Within LAK on r2SCAN geometries, an O atom (bonded to 2 Ga and 1 Zn; 2.88 Å from the defect) at an O vacancy (charge 0; the missing O was bonded to 1 Ga and 2 Zn; nearest metals Ga at 1.4 Å, Zn at 1.6 Å, Zn at 2.4 Å, Zn at 3.2 Å and In at 3.5 Å) in amorphous InGaZnO4 of low density (5.24 g/cm³) (remark: such values missed their lab check; a learned potential made the glass) is found to have a C_Q(¹⁷O) of 4.31 MHz.
A N interstitial defect (N<sub>i</sub>) in hexagonal La<sub>2</sub>O<sub>3</sub> (minimum-energy geometry along the jump path) was studied in HSE06 (remark: not checked against measurements), where its relaxation volume for q = +3, E<sub>F</sub> at the VBM equals 19.0 Å3 and its ΔV<sub>rel</sub> (q = +3, E<sub>F</sub> = E<sub>C</sub>) equals 21.6 Å3.
The reaction In* + 3 F* + 3 Hacac(g) → In vacancy + In(acac)3(g) + 3 HF(g) at a top In atom (originally bonded to 6 F) on (01-12) surface of InF<sub>3</sub> (cell area 1.17 nm²) was studied in r2SCAN+rVV10 (remark: this method missed its lab check on which materials etch), where its overall energy of reaction per atom etched equals 3.39 eV.
The reaction Mo(MeCp)(CO)2(NO) → Mo(MeCp)(CO)(NO)* + CO* (Mo(MeCp)(CO)2(NO) = dicarbonyl(methylcyclopentadienyl)(nitrosyl)molybdenum) on clean (0001) surface of ruthenium (supercell area of 1.01 nm²) was studied in r2SCAN+rVV10 (remark: a structure isn't fully relaxed), where its Bader charge of the reacting Ru atom at the transition state equals 0.02 e, its Bader charge of the reacting Mo atom at the transition state equals 1.41 e and its Bader charge of the reacting C atom at the transition state equals 0.69 e.
Within harmonic transition-state theory on optB88-vdW//rev-vdW-DF2, the reaction Ir(acac)3* → Ir(CH3C(O)CHC(CH2)O)(acac)2* + H* on Al/Ir-terminated IrAl(110) (acac: acetylacetonate) (remark: the same calculation in rev-vdW-DF2 missed its lab check on barriers) is found to have a log10(k<sub>1</sub>/s⁻¹), forward step, T = 200 °C of 7.0, a log10(k<sub>1</sub>/s⁻¹), forward step, T = 300 °C of 8.1, a log10(k<sub>1</sub>/s⁻¹), forward step, T = 400 °C of 8.9, a log10 of the backward rate constant in site⁻¹ s⁻¹ at 300 °C and unit coverages of -3.4 and a base-10 logarithm of the reactive sticking coefficient at 300 °C of -1.0.
Within LAK on r2SCAN geometries, an O atom (bonded to 3 Ga; 3.27 Å from the defect) at an O vacancy holding two H (charge +2; as one H on metal and a hydroxyl; the missing O was bonded to 4 Ga; nearest metals Ga at 1.8 Å, Ga at 2.0 Å, Ga at 2.2 Å, Ga at 2.2 Å and Ga at 3.3 Å) in amorphous In-Ga oxide (In:Ga = 1:2) (remark: such values missed their lab check; a learned potential made the glass) is found to have a C_Q(¹⁷O) of 4.38 MHz.
Within PBE0-D3(BJ)//ωB97X-D3(BJ), the gas-phase dissociative ionization e⁻ + Re(NMe2) → Re⁺ + NMe2 + 2 e⁻ (remark: not checked against measurements) is found to have a thermodynamic energy threshold E<sub>thr</sub> at 0 K of 9.81 eV.
MoCl5 adsorbed on a full inhibitor layer of isopropanol (bound by iPrOH → C3H7O* + ½ H2; 3.9 per nm²) on clean (110) surface of molybdenum (supercell area of 1.54 nm²) was studied in transition-state theory on rev-vdW-DF2//r2SCAN+rVV10 (remark: not checked against measurements; the inhibitors move aside, over an unknown barrier; with estimated vibrations), where its molecular desorption activation energy from the local Arrhenius slope at 400 °C equals 4.23 eV, its common logarithm of k<sub>des</sub> in s⁻¹ for the molecularly adsorbed species leaving intact at 250 °C equals -22.8, its common logarithm of k<sub>des</sub> in s⁻¹ for the molecularly adsorbed species leaving intact at 400 °C equals -13.6 and its common logarithm of k<sub>des</sub> in s⁻¹ for the molecularly adsorbed species leaving intact at 550 °C equals -7.9.
Within rev-vdW-DF2, SiCl2OC(CH3)(CHC(CH3)(O)) adsorbed on Si-terminated NiSi2(111) is found to have a total net Bader charge summed over the adsorbate atoms of -1.46 e, a Δφ on adsorption at 1.54 nm² per adsorbate of 0.02 eV and a wavenumber of the stiffest harmonic adsorbate mode of 3087 1/cm.
C on Si's site next to Mg on Si's site in alpha-quartz SiO2 (P3221) (charge -2, C1 symmetry) was studied in HSE06 at r2SCAN's lattice, where its shortest C–O bond length at the defect equals 1.274 angstrom.
An N atom (bonded to 2 C and Si, and to Hf of the surface) of intact adsorbed SiMe3(NMe2) on fluorinated monoclinic HfO2(-111), with 18.3 F per nm² (coverage 0.76 per nm²) was studied in HSE06 ΔSCF on r2SCAN+rVV10 geometries (remark: its lab check passed, but had no case like this; the surface is metastable, as it has a lower form; a bond of the surface opens), where its N 1s BE (vs. E<sub>vac</sub> of the adsorbate-free surface, one-point calibration to experiment) equals 406.77 eV.
A vacancy of Si next to a vacancy of Si in diamond cubic Si (Fd-3m) (net spin 1 μB at charge -1 and 0 μB at charge -2) was studied in HSE06 (remark: the spin is unsure; may be a broken-symmetry spin state; such values missed their lab check), where its relaxation energy in charge state -1, from the equilibrium geometry of charge state -2 equals 0.17 eV, its Huang–Rhys factor S for relaxation in charge state -1 from the geometry of charge state -2 equals 13, its 1D effective phonon energy ħΩ, charge -1, -1/-2 CCD equals 13 meV, its relaxation energy in charge state -2, from the equilibrium geometry of charge state -1 equals 0.20 eV, its Huang–Rhys factor S for relaxation in charge state -2 from the geometry of charge state -1 equals 15 and its 1D effective phonon energy ħΩ, charge -2, -1/-2 CCD equals 14 meV.
Within ωB97M-V//ωB97X-D3(BJ), the electron-impact fragmentation of NbBr<sub>3</sub> gas into the cation NbBr<sub>2</sub>⁺ and the atomic anion Br⁻ (remark: not checked against measurements) is found to have a thermodynamic energy threshold E<sub>thr</sub> at 0 K of 8.28 eV.
Within PBE0-D3(BJ)//ωB97X-D3(BJ), gaseous Ga(allyl) (name: (allyl)gallium) (remark: not checked against measurements; more diffuse functions might bind the anion more; the ion is at best metastable) is found to have an adiabatic electron affinity including structural rearrangement of the anion of 0.07 eV and a vertical electron detachment energy of the rearranged anion of 0.19 eV.
Within HSE06 on r2SCAN geometries, the nitrogen recoil atom in Si<sub>3</sub>N<sub>4</sub> (beta-Si<sub>3</sub>N<sub>4</sub>, struck atom on a threefold rotation axis, 3 bonds to Si, box of 182 atoms at 0 K, initial kinetic energy 17.2 eV directed at approx. 3° to [0001], 87° from the vector to a bonded atom, N atom 2.9 Å ahead and 0.1 Å off the recoil line, single simulation) (remark: not checked against measurements) is found to have a stored defect energy after relaxation of 10.85 eV.
Within TASK, an O vacancy near the interface of SiO<sub>2</sub> on both polar faces of 4H-SiC (4.3 Å into amorphous SiO<sub>2</sub> from interface 2 (C face, (000-1), of 4H-SiC), site bonded to 2 Si) (remark: one site in one model; shallow levels aren't counted) is found to have a thermodynamically stable charge state over the entire 4H-SiC band gap of 0.00 e.
Within rev-vdW-DF2, a single Ni-for-Ti substitution 4.0 Å under the terminating Al plane of Al<sub>3</sub>Ti(110) is found to have a perpendicular height of nickel measured from the outermost atoms of the clean surface of -4.15 angstrom, a shift of Ni from its lattice site of 0.13 angstrom, a distance from the nickel atom to its nearest aluminum neighbor of 2.53 angstrom, a Ni Bader charge of -0.98 e and a maximum relaxation distance of any host atom of 0.09 angstrom.
Within r2SCAN + Landauer transport, the Σ11 (554)/(-1-18)[1-10] asymmetric tilt grain boundary in bcc Nb (remark: this method missed its lab check; may not be converged) is found to have a Sharvin-corrected specific resistance of 0.682 fΩ m², a 1 − T̄ for electrons incident from the (554) grain (T̄ = mean transmission probability) of 55.9 %, a 1 − T̄ for electrons incident from the (-1-18) grain (T̄ = mean transmission probability) of 57.0 % and a ballistic Landauer conductance per unit area of 0.8277 ×10¹⁵ S/m².
Within scalar-relativistic PBE0, an isolated pair of neutral Zn and Cd atoms (lowest electronic state found, relative to the separate atoms) (remark: not checked against measurements; the basis may hold a barely bound electron too tightly) is found to have a pair interaction energy at an interatomic distance of 0.3 Å of 8963.2 eV.
CH<sub>3</sub>CH* → CH<sub>3</sub>* + CH* on the Si-terminated (10-11) surface of hexagonal MoSi<sub>2</sub> was studied in RPBE//rev-vdW-DF2, where its activation energy from the adsorbed reactant equals 2.01 eV.
Within r2SCAN+rVV10 with HSE06 band edges, a C substitutional on Ge (C<sub>Ge</sub>) in cristobalite-like GeSe<sub>2</sub> (I-42d, No. 122) (remark: the carriers may be the host's own; such peaks were too low in GaN) is found to have a PL band maximum ħω_max for radiative capture of a VBM hole in charge state -2 of 1.28 eV.
Within TASK, a threefold-coordinated Si atom (Si_3≡Si•) near the interface of Al<sub>2</sub>O<sub>3</sub>/SiO<sub>2</sub> on Si(001) (0.7 Å into the silicon from its lower (001) interface with SiO<sub>2</sub> (interface 4)) (remark: one site in one model; one charge is only metastable; the same calculation in HSE06 failed its lab check) is found to have a +1/0 CTL with respect to the VBM of Si of -0.32 eV.
the gas-phase dissociation VO(OMe)3⁺ → VO(OMe)2⁺ + OCH3 was studied in ωB97M-V//ωB97X-D3(BJ) (remark: not checked against measurements), where its energy change on dissociation at 0 K equals 2.17 eV.
Within transition-state theory on rev-vdW-DF2//r2SCAN+rVV10, (cyclopentadienyl)tris(dimethylamido)hafnium adsorbed on a full inhibitor layer of methanethiol (bound by MeSH → CH3S* + ½ H2; 8.1 per nm²), less one molecule per cell, on clean (110) surface of tungsten (10 Pa gas pressure, 1.48 nm² cell) (remark: not checked against measurements; its electronic state is in doubt; the reference layer relaxed to a lower form; with estimated vibrations) is found to have a common logarithm of the fraction of sites occupied by the intact molecule at equilibrium at 250 °C, disregarding reactions of -10.3.
An O atom (neighbours Zn at 1.95 Å (which has 4 O), Zn at 2.03 Å (4 O), Zn at 2.10 Å (4 O), In at 2.12 Å (4 O); 2.12 Å from the defect) at an O vacancy (charge +2; the missing O was bonded to 2 In and 2 Zn; nearest metals Zn at 2.0 Å, Zn at 2.4 Å, In at 2.4 Å, In at 2.7 Å and Zn at 3.0 Å) in amorphous multicomponent oxide with In, Ga and Zn cations in a mole ratio of 5:1:6 was studied in HSE06 ΔSCF on r2SCAN geometries (remark: not checked against measurements; a learned potential made the glass; without the cell's charged background, about 0.2 eV higher per unit of positive charge), where its XPS chemical shift ΔE<sub>b</sub> of the O 1s level relative to its mean in the defect-free film equals 0.39 eV.
Within HISS, missing oxygen atom in amorphous In-Ga-Zn oxide with In, Ga and Zn in the atomic ratio 4:2:3 (average over sites) (remark: a learned potential made the glass; leaves out levels buried in the valence band, so may be too shallow; some of its traps are shallow in r2SCAN, and may ionise in a larger cell) is found to have an occupied KS defect level relative to the CBM, charge state 0 of -1.55 eV.
Within optB86b-vdW on r2SCAN geometries, Al diffusion via vacancies in tetragonal WSi<sub>2</sub> (I4/mmm, No. 139) (replacing silicon, paired with a vacancy on the Si sublattice, rich limits from elemental solids or vacancy formation energy falling to zero, secondary compounds ignored) (remark: the same calculation in r2SCAN missed its lab check; may not be converged with the cell's size; diffusion in real samples may be far faster) is found to have an activation energy for diffusion including vacancy formation in the tungsten-rich limit of 2.23 eV and an activation energy for diffusion including vacancy formation in the silicon-rich limit of 2.69 eV.
wurtzite AlN alloyed with La at 16.7% of the cation sites ((0001)-oriented film at -1% biaxial strain, single Al<sub>40</sub>La<sub>8</sub>N<sub>48</sub> special quasirandom structure) was studied in LDA (remark: not checked against measurements), where its lattice parameter a equals 3.192 angstrom and its c-axis lattice parameter equals 5.185 angstrom.
An O atom (of a hydroxyl; neighbours Zn at 2.11 Å (which has 4 O), In at 2.26 Å (6 O), In at 2.28 Å (5 O); H at 0.977 Å; 0.98 Å from the defect) at interstitial H (charge +1; as a hydroxyl; nearest metals In at 2.6 Å, In at 2.7 Å, Zn at 2.9 Å, In at 2.9 Å and In at 3.1 Å) in amorphous In-Ga-Zn oxide (In:Ga:Zn = 3:1:1) was studied in r²SCAN (remark: such values missed their lab check; a learned potential made the glass), where its C_Q(¹⁷O) equals -5.64 MHz and its η<sub>Q</sub> equals 0.77.
Within HSE06 on r2SCAN geometries, an O atom (bonded to 3 In and 1 Zn at 2.02 to 2.32 Å) in amorphous multicomponent oxide with In, Ga and Zn cations in a mole ratio of 4:1:1 (pristine, quenched model 2) (remark: such values missed their lab check; a learned potential made the glass; the sign means little, as η is near 1) is found to have a C_Q(¹⁷O) of 3.22 MHz.
An ordered monolayer of the carboxylic acid C3H6O2 (R-COOH → RCOO* + H*, R = ethyl, H* on a surface anion) on pristine α-Al<sub>2</sub>O<sub>3</sub>(0001) (3.41 × 10¹⁴ molecules/cm², 2 per cell) was studied in BEEF-vdW on rev-vdW-DF2 geometries (remark: this kind of calculation missed its lab check; such changes were mostly too negative; a surface atom has sunk, which raises the work function, and another form may be as low), where its vacuum level shift ΔE<sub>vac</sub> on coating, excluding band bending equals 0.47 eV.
TaCl5 adsorbed on bare Cu(111) (0.88 nm² cell) was studied in transition-state theory on r2SCAN+rVV10, where its molecular desorption activation energy from the local Arrhenius slope at 250 °C equals 1.50 eV, its log10 of the frequency factor for molecular desorption in s⁻¹ at 250 °C equals 16.6, its common logarithm of k<sub>des</sub> in s⁻¹ for the molecularly adsorbed species leaving intact at 150 °C equals -1.3, its common logarithm of k<sub>des</sub> in s⁻¹ for the molecularly adsorbed species leaving intact at 250 °C equals 2.1, its common logarithm of k<sub>des</sub> in s⁻¹ for the molecularly adsorbed species leaving intact at 350 °C equals 4.4 and its common logarithm of k<sub>des</sub> in s⁻¹ for the molecularly adsorbed species leaving intact at 450 °C equals 6.1.